First-principles data

GAM run on Ag2UF6 (#189) finished: G_VRH = 12.69 GPa, Young's modulus (Voigt–Reuss–Hill average) = 35.57 GPa, largest local spin magnetic moment μ_spin = 2.007 μ_B, ν_VRH = 0.402, polycrystalline P-wave velocity = 3.318 km s⁻¹, transverse wave speed c_T in a polycrystalline solid = 1.345 km s⁻¹
PET-OMat-S (machine-learned potential) run on CrFe2Ru (#119) finished: G_VRH = 77.60 GPa, Young's modulus (Voigt–Reuss–Hill average) = 157.0 GPa, E − E(I4/mmm) = 5.89 meV/atom, ν_VRH = 0.012, polycrystalline P-wave velocity = 4.118 km s⁻¹, transverse wave speed c_T in a polycrystalline solid = 2.895 km s⁻¹